Computed values

[r²SCAN] Ir1 Pt1 Sc1 Sn1 [F-43m]: density of states at the Fermi level = 0.58 per eV per atom
[r²SCAN] Ga3 Ge2 Ru1 Sc3 [P-62m]: zz component of the Sc electric-field-gradient tensor in its principal axis system = -1.57 ×10²¹ V/m², asymmetry parameter of the electric field gradient at Sc = 1, absolute value of the nuclear quadrupole coupling constant of scandium = 8.35 MHz, highest nuclear quadrupole resonance frequency of scandium = 1.60 MHz, zz component of the Ru electric-field-gradient tensor in its principal axis system = 2.79 ×10²¹ V/m², asymmetry parameter of the electric field gradient at Ru = 0.00
[r²SCAN] Ga2 In2 Zn1 [P4/mbm]: avg. Bader charge (Zn) = -0.05 e, avg. Bader charge (In) = 0.17 e, avg. Bader charge (Ga) = -0.14 e
[r2SCAN+rVV10] cesium tetrabromocadmate [Pnma]: electron effective mass along the b axis = 0.41 mₑ, effective mass of electrons along the crystallographic a axis = 0.43 mₑ, electron effective mass m_e* along the c direction = 0.48 mₑ
[r²SCAN] Co5 Fe1 Ni2 [I4/mmm]: d ln M/d ln V = 0.58, modulus of hydrostatic compression = 202 GPa
[r²SCAN] Au4 Ca3 In1 [R-3m]: ε_2 at 0.5 eV excluding the intraband (Drude) term = 77, ε_2 at 0.75 eV excluding the intraband (Drude) term = 45, ε_2 at 1 eV excluding the intraband (Drude) term = 39, ε_2 at 1.25 eV excluding the intraband (Drude) term = 34, ε_2 at 1.5 eV excluding the intraband (Drude) term = 28, ε_2 at 2 eV excluding the intraband (Drude) term = 13
[HSE06] F1 H5 Li6 [C2/m]: calculated direct gap E_g^dir = 5.11 eV, calculated band gap with SOC = 4.96 eV
[r²SCAN] Co1 La2 Sr1 [R-3m]: position of the reflectivity dip = 550 nm, reflectance at the dip minimum = 52 %